Computed values

## Pt2PbTe3 [P-3m1]
rev-vdW-DF2 results
V/N: 26.1 Å3/atom

## delafossite CuLaO2
HSE06+D3 results
calculated smallest direct gap: 3.97 eV
theoretical density: 5.53 g cm⁻³
E_compound − E_competing phases: 61 meV/atom

## GaCdGd [P-62m]
r2SCAN meta-GGA results
formation energy from the elements: -0.57 eV per atom

## GaCdCuS3 [C222_1], window: 150 450
HSE06 hybrid DFT results
Raman scattering efficiency of the strongest peak in the 150–450 cm⁻¹ range (HSE06): 625.7 10⁻⁹ per cm and steradian
sum of HSE06 scattering efficiencies of all Raman peaks from 150 to 450 cm⁻¹ excluding longitudinal optical phonons: 2416.8 10⁻⁹ per cm and steradian
fraction of the full spectrum's integrated Raman intensity due to the strongest line from 150 to 450 cm⁻¹, calculated with HSE06: 24 %
ω_max(Γ) in HSE06 without LO-TO splitting: 355 cm^-1